Calculations on the reaction RuCl3* → RuCl2* + Cl* on Ru(0001) with r2SCAN+rVV10//rev-vdW-DF2 (remark: this method puts whole depositions too far uphill) yield a surface reaction energy ΔE, each adsorbate in its own cell of -1.03 eV.
With RPBE//r2SCAN+rVV10, we obtain for the reaction SiMe2(nOct)(NMe2) → C12H28NSi* + H* (by C-H scission; SiMe2(nOct)(NMe2) = (dimethylamino)dimethyl(octyl)silane) on clean W(110) surface (cell footprint 1.48 nm²) (remark: not checked against measurements) a reaction energy with the products still adsorbed and the surface annealed, referenced to the separated reactants of 0.43 eV.
Calculations on the reaction cyclo[C(CH2CH3)CH2CHCHCHCH]* → PhEt* + H* on Mo(321) (PhEt: ethylbenzene) with optB88-vdW//rev-vdW-DF2 (remark: not checked against measurements) yield a surface reaction energy ΔE, each adsorbate in its own cell of -0.75 eV.
With rev-vdW-DF2//r2SCAN+rVV10, we obtain for the reaction O-[C6H15Si]* + MoCl5 → O-MoCl4* + [C6H15Si]Cl at a full inhibitor layer of butyl(dimethylamino)dimethylsilane (bound by SiMe2(nBu)(NMe2) + H* → SiC6H15* + C2H7N; 2.1 per nm²) on amorphous SiO$_{2}$ film surface with an areal OH density of 4.1/nm² (cell footprint 1.45 nm²) (remark: not checked against measurements; one patch of a glass that a learned potential made; the slab has a lower form) an adsorbed-product state energy with respect to the isolated reactants of 0.84 eV.
Calculations on the reaction Hf(NMe2)4 → C8H23HfN4* + H* (by C-H scission; Hf(NMe2)4 = tetrakis(dimethylamido)hafnium) at a full inhibitor layer of pyridine (bound by pyridine → C5H4N* + ½ H2; 4.7 per nm²) on clean Cu(111) surface (cell footprint 1.48 nm²) with r2SCAN+rVV10 (remark: not checked against measurements; a product has no bond to the surface, and might desorb; the inhibitors move aside, over an unknown barrier) yield an adsorbed-product state energy with respect to the isolated reactants of 1.38 eV.
Calculations on the surface reaction Ti(NH)Br$_{3}$_ads → TiBr$_{3}$_ads + NH_ads at the N/Ti-terminated (100) surface of TiN with RPBE//rev-vdW-DF2 (remark: this method puts whole depositions too far uphill) yield a surface reaction energy ΔE, each adsorbate in its own cell of 1.67 eV.
With RPBE//rev-vdW-DF2, we obtain for AlI$_{2}$_ads → AlI_ads + I_ads on aluminum-terminated Al$_{3}$Ti(110) (remark: this method puts whole depositions too far uphill) a surface reaction energy ΔE, each adsorbate in its own cell of 0.20 eV.
Calculations on the reaction RuCp2 → Ru(C5H5)* + C5H5* (RuCp2 = bis(cyclopentadienyl)ruthenium) on amorphous Al$_{2}$O$_{3}$ film surface with an areal OH density of 7.2/nm² (cell footprint 1.11 nm²) with r2SCAN+rVV10 (remark: not checked against measurements; one patch of a glass that a learned potential made; the slab has a lower form) yield a reaction energy with the products still adsorbed and the surface annealed, referenced to the separated reactants of 2.02 eV.